Calculated properties

Calculations on BaZnO₂ (barium zinc oxide) (P3₁21, No. 152) (ε_[0001] = -3.6%, uniaxial) with r2SCAN yield an energy difference ΔE with respect to the unstrained lattice of 6.400 meV per atom and a uniaxial tensile stress (negative in compression) of -3.382 GPa.

Calculations on L12 CuAu₃ (shear strain of +2.4% between the [110] and [001] directions) with r2SCAN (remark: without LO-TO splitting) yield an ω_max(Γ) of 161 cm⁻¹.

With MS-PBEl, we obtain for Zr5Hg (P4/mmm) a volume per atom of 22.6 Å3/atom.

With PBEsol, we obtain for Nb4ZnGeC2 (P-6m2) (remark: without LO-TO splitting) an ω_max(Γ) of 652 cm⁻¹.